When the (110) surface of HfSi2C3 (Cmc21) (5.0 Å film) is calculated with GGA-PBEsol, the surface energy σ is 2.16 J/m².
We ran r²SCAN on an I-on-Te substitution (site 3 of 5) in Ge2InSbTe5 (P3m1) (1/20 substitution) and found that its electronic density of states near the Fermi level (within about 0.4 eV) is 0.280 states/eV per atom.
We ran PBE+D3(BJ) on ZrTiTe4 (C2/m) and found that its calculated E_gap is 0.00 eV.
We ran r²SCAN on HfZr3O8 (P1) (remark: doubtful: it includes the strain energy of another functional's geometry) and found that its formation energy per atom is -3.83 eV per atom.
When the (10-10) surface of PtTe2 (P-3m1) (14.0 Å film) is calculated with r2SCAN+SOC (remark: doubtful: it includes the strain energy of another functional's geometry), the surface energy σ is 0.56 J/m².
When CsOs2O6 (I41/amd) is calculated with r²SCAN, the electronic density of states near the Fermi level (within about 0.4 eV) is 0.598 states/eV per atom.
We ran r2SCAN+rVV10 on Sb substituting for Te (next to 3 W) in WMoTe4 (P-6m2) (1 in 16) and found that its energy of substitution is 1.29 eV.
We ran HSE on the (11-20) surface of Mg4SiGe (R-3m) (11.2 Å film) and found that its calculated lowest direct band-gap energy E_dir is 0.618 eV.
We ran vdW-DF2 on Na3Cl2I(10-10) (P-3m1) (11.0 Å thick) and found that its VBM depth below vacuum is 5.82 eV.
When orthorhombic chromium(III) vanadate (Cmcm) is calculated with WC (remark: doubtful: it includes the strain energy of another functional's geometry), the formation energy per atom is -2.18 eV per atom.
We ran GGA-PBE on an Al-on-Si substitution in Pd2GeSi (Pmc21) (1/8 substitution) and found that its electronic density of states near the Fermi level (within about 0.4 eV) is 0.280 states/eV per atom.
When NbW4 (R-3m) is calculated with MACE-MPA-0 (machine-learned potential), the volume is 16.4 Å3/atom.
We ran GGA-PBEsol on the (11-20) surface of wurtzite CdS (P63mc) (10.3 Å film) and found that its average nearest-neighbour interatomic distance is 2.484 Å, its geometric slab thickness excluding atomic radii is 8.553 Å and its shortest interatomic contact is 2.438 Å.
We ran PBE+D3(BJ) on a neutral Se vacancy (site 8 of 8) in TaWMo2Se8 (P3m1) (36-atom cell) and found that its electronic density of states near the Fermi level (within about 0.4 eV) is 0.258 states/eV per atom.
When MnZnS2 (P3m1) is calculated with DFT-LDA (remark: not the ground state), the maximum site-projected spin moment is 4.411 Bohr magnetons.
We ran GGA-PBEsol on KPt2Se3 (R-3m) and found that its calculated E_gap is 0.84 eV.
We ran GGA-PBE on a neutral Sb interstitial in rock-salt lanthanum monoantimonide (Fm-3m) (supercell of 32 atoms, under lanthanum-rich conditions) and found that its defect formation enthalpy ΔHf is 5.20 eV.
We ran GGA-PBEsol on Tl3AsSe3 (R3m) and found that its formation energy per atom is -0.26 eV per atom.
When RuNiGeSi(001) (P21) (14.3 Å thick) is calculated with GGA-PBE, the calculated E_gap is 0.00 eV.
We ran GGA-PBE on Heusler Ni2MnSn(110) (8.6 Å thick) and found that its surface energy σ is 1.21 J/m².
We ran MEAM (force field) on PdNi2(11-20) (P-3m1) (5.2 Å thick) and found that its surface energy σ is 1.74 J/m².
In the lab, SnO (P4/nmm) shows an ionisation energy of 4.65 eV (film, p-type, measured in air, photoelectron spectroscopy in air). We ran rev-vdW-DF2 on a sheet of α-SnO (P4/nmm) (3 layers) and found that its VBM depth below vacuum is 4.54 eV.
When α-elemental tin(110) (Fd-3m) (H-terminated 4.6 Å slab) is calculated with GGA-PBEsol, the VBM depth below vacuum is 4.89 eV.
We ran GGA-PBE on Zn2Ge2As3P (C2) (remark: doubtful: the gap is so narrow that the bands may be inverted) and found that its directionally averaged hole effective mass (harmonic mean) is 0.053 m_0.
When Pd4Au3Ag2In3 (Imm2) is calculated with GGA-PBE (remark: without LO-TO splitting), the highest optical phonon frequency at Γ is 160 cm⁻¹.
When ThBi2(100) (P4/nmm) (11.3 Å thick) is calculated with r²SCAN, the work function Φ is 4.07 eV.
When orthorhombic magnesium silicon nitride(100) (Pna21) (8.0 Å thick) is calculated with PW91, the electron affinity is 2.71 eV.
When Li2NbBiO6(11-20) (R-3) (5.2 Å thick) is calculated with GGA-PBEsol, the electron affinity is 5.57 eV.
When the (110) face of LiGaSe2 (lithium gallium diselenide) (I-42d) (4.2 Å thick) is calculated with vdW-DF2 (remark: doubtful: it includes the strain energy of another functional's geometry), the surface energy σ is 0.35 J/m².
When D03 Fe3Co is calculated with GGA-PBE, the electronic density of states near the Fermi level (within about 0.4 eV) is 0.653 states/eV per atom, the spin polarization P close to the Fermi level is -8.41 %, the maximum site-projected spin moment is 2.607 Bohr magnetons and the ΔE_mix vs. Im-3m Fe and Im-3m Co is -64.46 meV per atom.
Experiment gives bulk PbS (rocksalt, Fm-3m) a smallest direct gap of 0.41 eV (300 K, direct). We ran HSE06@PBE on the (001) face of galena (lead monosulfide) (Fm-3m) (8.8 Å thick) and found that its calculated lowest direct band-gap energy E_dir is 1.404 eV.
We ran GGA-PBEsol on Heusler NbRu2Al(110) (4.4 Å thick) and found that its work function Φ is 4.71 eV.